We ran r²SCAN+rVV10 on NiRu3Si4 (space group Pm, #6) (ε_biax = -2.4% in the (100) plane) and found that its density of states within about 0.2 eV of the Fermi level is 0.353 states/eV per atom. When Sc2Te2Se (space group I-4m2) is calculated with DFT-r2SCAN, the density of states within about 0.2 eV of the Fermi level is 0.204 states/eV per atom. We ran LDA+SOC on B2 RuAl (space group Pm-3m) (+2.4% uniaxial strain along [001]) and found that its density of states within about 0.2 eV of the Fermi level is 0.801 states/eV per atom and its mean Fermi velocity is 5.392 10⁵ m/s. When NbTiSr2O6 (space group P4/mmm, #123) is calculated with LAK, the density of states within about 0.2 eV of the Fermi level is 0.203 states/eV per atom. We ran SCAN on CaGa2 (space group Fd-3m) and found that its density of states within about 0.2 eV of the Fermi level is 0.431 states/eV per atom. When InAg (space group C2/m, #12) is calculated with DFT (LDA), the density of states within about 0.2 eV of the Fermi level is 0.323 states/eV per atom and the mean Fermi velocity is 12.07 10⁵ m/s. When AsSbSeTe2 (space group Imm2, #44) is calculated with DFT-PBE, the density of states within about 0.2 eV of the Fermi level is 0.618 states/eV per atom. When Sr3Mg3N4 (space group P2/m) (on the lattice of Ca3Mg3N4) is calculated with DFT-PBE (remark: doubtful), the density of states within about 0.2 eV of the Fermi level is 0.020 states/eV per atom.